First-principles data

| compound | symmetry | functional | result |
|---|---|---|---|
| HfZrP2S2 | Imm2 | r2SCAN meta-GGA | N(EF) with SOC 0.16 per eV per atom; E_coh (SOC) 5.49 eV per atom |
| Yb2RhIrO6 | C2/m | r2SCAN meta-GGA | N(EF) with SOC 0.82 per eV per atom |
| Ba2RhPtBi4 | Amm2 | r²SCAN+rVV10 | N(EF) with SOC 0.38 per eV per atom |
| La2Ni3PtGa4 | P-4m2 | r2SCAN meta-GGA | N(EF) with SOC 0.67 per eV per atom |